{"formula": "luzonite-type In0.25Ga0.75N", "xc": "DFT (PBE)", "bulk modulus K [GPa]": 155}
{"formula": "rhombohedral ordered Sc0.4In0.2Al0.4N", "sg": "R-3m, no. 166", "xc": "MACE-MPA-0+D3(BJ) (machine-learned potential)", "bulk modulus K [GPa]": 223}
{"formula": "monoclinic intermetallic Ru3Rh4", "sg": "C2/m, no. 12", "xc": "PET-OMAD-S (machine-learned potential)", "bulk modulus K [GPa]": 295}
{"formula": "monoclinic ordered Mg1.5Zn0.5SnO4", "sg": "Pm, no. 6", "xc": "rigid-ion Morse (force field)", "bulk modulus K [GPa]": 140}
{"formula": "Hg2SSe", "sg": "P3m1", "xc": "DFT (PBEsol)", "bulk modulus K [GPa]": 56}
{"formula": "Si5C3", "sg": "P-43m", "xc": "DFT (PBEsol)", "bulk modulus K [GPa]": 165}
{"formula": "CsK3Br4", "sg": "Im-3m", "xc": "DFT (PBE)", "bulk modulus K [GPa]": 15}
{"formula": "AgCuIn4", "sg": "I422", "xc": "MACE-MPA-0 (machine-learned potential)", "bulk modulus K [GPa]": 54}
{"formula": "tetragonal ordered Hf0.5Zr0.5GeO4", "sg": "I-4m2, no. 119", "xc": "MACE-MPA-0 (machine-learned potential)", "bulk modulus K [GPa]": 194}
{"formula": "monoclinic ordered In0.4Al0.4Ga0.2As0.8Sb0.2", "sg": "Cm, no. 8", "xc": "PET-OMAD-S (machine-learned potential)", "bulk modulus K [GPa]": 57}
{"formula": "monoclinic silver indium chloride AgInCl4", "sg": "C2/m, no. 12", "xc": "PET-OMat-S+D3(BJ) (machine-learned potential)", "bulk modulus K [GPa]": 18}
{"formula": "Zn3CdS2Se2", "sg": "Fmm2", "xc": "PET-OMat-S (machine-learned potential)", "bulk modulus K [GPa]": 58}
{"formula": "monoclinic In2Al4P3As3", "sg": "Cm, no. 8", "xc": "PET-OMat-S (machine-learned potential)", "bulk modulus K [GPa]": 67}
{"formula": "cubic ordered Mg0.5Zn0.5In2O4", "sg": "F-43m, no. 216", "xc": "AM05", "bulk modulus K [GPa]": 137}
{"formula": "monoclinic ordered W0.5Mo0.5TeSe", "sg": "Pm, no. 6", "xc": "PET-OMAD-S+D3(BJ) (machine-learned potential)", "bulk modulus K [GPa]": 69}
{"formula": "cubic intermetallic Cu3Pt", "sg": "Pm-3m, no. 221", "xc": "DFT (PBEsol)", "bulk modulus K [GPa]": 197}
{"formula": "monoclinic hafnium tantalum titanium silicide Hf2TaTiSi8", "sg": "Pm, no. 6", "xc": "PET-MAD-S 1.6 (machine-learned potential)", "bulk modulus K [GPa]": 137}
{"formula": "Ag5Cl3IBr", "sg": "Imm2", "xc": "PET-OMAD-S (machine-learned potential)", "bulk modulus K [GPa]": 50}
{"formula": "hexagonal KMg4AsO3", "sg": "P-6m2, no. 187", "xc": "SevenNet-0 (machine-learned potential)", "bulk modulus K [GPa]": 47}
{"formula": "rhombohedral ordered In0.6Ga0.4P0.4As0.6", "sg": "R3m, no. 160", "xc": "DFT (PBEsol)", "bulk modulus K [GPa]": 62}
{"formula": "Zn3SeTe2", "sg": "Cm", "xc": "DFT (PBEsol)", "bulk modulus K [GPa]": 54}
{"formula": "Fe5Ni2", "sg": "C2/m", "xc": "MACE-MPA-0 (machine-learned potential)", "bulk modulus K [GPa]": 138}
{"formula": "monoclinic intermetallic CoPt2Ni3", "sg": "C2/m, no. 12", "xc": "EAM (force field)", "bulk modulus K [GPa]": 199}
{"formula": "cubic intermetallic CoAg3", "sg": "Pm-3m, no. 221", "xc": "MACE-MPA-0 (machine-learned potential)", "remark": "not the ground state", "bulk modulus K [GPa]": 100}